Computed values

[DFT-LDA] Ti2SSeTe2 (P3m1, no. 156), biaxially strained by -3.6% in the (0001) plane: V/N = 21.0 A^3/atom
[SG4] Rb2AuBr (R-3m, no. 166): V/N = 41.9 A^3/atom
[PET-OMat-S (machine-learned potential)] LaAuCu4 (F-43m, no. 216): V/N = 16.1 A^3/atom
[r2SCAN+D3(BJ)] SnF2Cl2 (P2/c, no. 13), under an applied pressure of 4.5 GPa: V/N = 17.8 A^3/atom
[optB88-vdW] HfIrSn (F-43m, no. 216): V/N = 21.4 A^3/atom
[SevenNet-l3i5 (machine-learned potential)] BaSrI3Cl (R3m): V/N = 43.5 A^3/atom
[BEEF-vdW] Pd2AgZn (Fm-3m, no. 225), under an applied pressure of 4 GPa: V/N = 15.5 A^3/atom
[r2SCAN-L] Sr4GeTeI2 (P2/m), -1.5% uniaxial strain along [100]: V/N = 38.2 A^3/atom